Calculated properties

β-Si3N4(10-10) surface bearing 4.5 NH2 and 4.5 NH per nm², with 4.5 HCl per nm² adsorbed, 1.32 nm² supercell by r2SCAN+rVV10 (remark: from a provisional projection) => mean H-N ICOHP for added H bonded to 1 N -8.46 eV, mean H-N bond order (ICOBI) for added H bonded to 1 N 0.80